| compound | system | theory | remark | result |
|---|---|---|---|---|
| a-In–Ga–Zn–O with cation ratio In:Ga:Zn = 1:1:2 | In atom (bonded to 6 O; 3.59 Å from the defect) at interstitial H (charge -1; as a hydroxyl; nearest metals Zn at 2.4 Å, Zn at 2.4 Å, Zn at 2.5 Å, Zn at 2.8 Å and In at 2.9 Å) | HSE06 on r2SCAN geometries | such values missed their lab check, which had only other elements; a learned potential made the glass; it may ionize in a larger cell; metals trap two of the electrons, and in HSE06 such forms are almost never as stable as charge +1; includes a lasting rearrangement of the glass | QCC C_Q for In-115 137 MHz |
| amorphous In-Zn oxide (In:Zn = 2:1) | In atom (bonded to 6 O; 3.80 Å from the defect) at an O vacancy (charge +2; the missing O was bonded to 3 In; nearest metals In at 2.1 Å, In at 2.5 Å, In at 2.8 Å, Zn at 3.0 Å and Zn at 3.3 Å) | LAK on r2SCAN geometries | such values missed their lab check, which had only other elements; a learned potential made the glass; includes a lasting rearrangement of the glass; the sign means little, as η is near 1 | QCC C_Q for In-115 -173 MHz |
| amorphous indium-zinc oxide (5:1 In:Zn) | In atom (bonded to 5 O; 2.87 Å from the defect) at an O vacancy holding two H (charge 0; as two H on metals; the missing O was bonded to 3 In; nearest metals In at 2.0 Å, In at 2.3 Å, In at 2.5 Å, Zn at 2.9 Å and In at 3.4 Å) | r2SCAN meta-GGA | such values missed their lab check, which had only other elements; a learned potential made the glass | QCC C_Q for In-115 148 MHz; asymmetry ηQ of the quadrupole coupling tensor 0.85 |
| a-In–Ga–Zn–O with cation ratio In:Ga:Zn = 10:1:1 | In atom (bonded to 5 O; 2.94 Å from the defect) at an O vacancy (charge +2; the missing O was bonded to 3 In and 1 Zn; nearest metals In at 2.0 Å, Zn at 2.2 Å, In at 2.2 Å, In at 2.9 Å and Zn at 3.1 Å) | HSE06 on r2SCAN geometries | such values missed their lab check, which had only other elements; a learned potential made the glass; includes a lasting rearrangement of the glass | QCC C_Q for In-115 -209 MHz |